Computed values

r2SCAN meta-GGA predicts that substitutional hydrogen on an oxygen site, H_O, in amorphous indium gallium zinc oxide (In:Ga:Zn = 1:1:4) (charge +1, with H bonded to Zn at 1.86 Å, Zn at 1.90 Å, In at 1.90 Å, and 2.46 Å from the nearest O) (remark: a learned potential made the glass; this method's wavenumbers just missed their lab check) has a frequency of the highest harmonic H mode of 1420 cm^-1 and a Bader charge of H of -0.47 e.